Calculated properties

| Compound | Symmetry | Functional | Result |
|---|---|---|---|
| Y2ScRh5B2 | P4/mbm, no. 127 | DFT-r2SCAN | nearest neighbours (Rh–B) 2.22 Å; nearest neighbours (Y–B) 2.78 Å; nearest neighbours (Sc–Rh) 2.79 Å |
| Ti2Pd3Ag | P4/mmm, no. 123 | DFT-r2SCAN | nearest neighbours (Ti–Pd) 2.63 Å; nearest neighbours (Pd–Ag) 2.84 Å |
| Ba2Sr3CaMg2Si4O16 | Pm | DFT-r2SCAN | nearest neighbours (Si–O) 1.60 Å; nearest neighbours (Mg–O) 2.05 Å; nearest neighbours (Ca–O) 2.27 Å; nearest neighbours (Sr–O) 2.36 Å; nearest neighbours (Ba–O) 2.78 Å |
| Pb2AuNpO8 | C2/m, no. 12 | DFT-r2SCAN | nearest neighbours (Np–O) 1.86 Å; nearest neighbours (Au–O) 1.99 Å; nearest neighbours (Pb–O) 2.22 Å |
| Fe4NiPt3 | C2/m, no. 12 | DFT-r2SCAN | nearest neighbours (Fe–Ni) 2.58 Å; nearest neighbours (Fe–Pt) 2.58 Å |
| Er2RuIn | P4/mmm, no. 123 | DFT-r2SCAN | nearest neighbours (Er–Ru) 2.91 Å; nearest neighbours (Er–In) 3.27 Å |
| SrRhPdSb2 | P4/nmm | DFT-r2SCAN | nearest neighbours (Pd–Sb) 2.64 Å; nearest neighbours (Rh–Sb) 2.65 Å; nearest neighbours (Sr–Pd) 3.49 Å |
| C11H13FN2O5 | P-1 | r2SCAN+rVV10 | nearest neighbours (C–N) 1.37 Å |
| ScZr2Zn5 | I4/mmm | DFT-r2SCAN | nearest neighbours (Sc–Zn) 2.73 Å; nearest neighbours (Zn–Zn) 2.73 Å; nearest neighbours (Zr–Zn) 2.81 Å |
| CaBiCoO5 | P21/c, no. 14 | r2SCAN+U | nearest neighbours (Co–O) 1.83 Å; nearest neighbours (Bi–O) 2.06 Å; nearest neighbours (Ca–O) 2.23 Å |
| C18H10Br2N2O4 | P21/c, no. 14 | r2SCAN+rVV10 | nearest neighbours (H–O) 1.02 Å; nearest neighbours (C–H) 1.08 Å; nearest neighbours (C–O) 1.23 Å; nearest neighbours (C–N) 1.34 Å; nearest neighbours (C–C) 1.36 Å; nearest neighbours (C–Br) 1.88 Å |
| C2H6ClN5 | P212121, no. 19 | r2SCAN+rVV10 | nearest neighbours (H–N) 1.02 Å; nearest neighbours (C–H) 1.08 Å; nearest neighbours (N–N) 1.31 Å; nearest neighbours (H–Cl) 2.26 Å |
| Sr10Mg5WMo4O30 | P-1 | DFT-r2SCAN | nearest neighbours (Mo–O) 1.91 Å; nearest neighbours (W–O) 1.92 Å; nearest neighbours (Mg–O) 2.05 Å; nearest neighbours (Sr–O) 2.61 Å |
| perovskite CdVO3 | Pnma, no. 62 | r2SCAN+U | nearest neighbours (V–O) 1.85 Å; nearest neighbours (Cd–O) 2.22 Å |
| Ca(IO3)2·H2O | P21/c | DFT-r2SCAN | nearest neighbours (H–O) 0.97 Å; nearest neighbours (I–O) 1.80 Å; nearest neighbours (Ca–O) 2.32 Å |
| Rb3CeAc2O6 | C2/m, no. 12 | r2SCAN+U | nearest neighbours (Ce–O) 2.45 Å; nearest neighbours (Ac–O) 2.55 Å; nearest neighbours (Rb–O) 2.97 Å |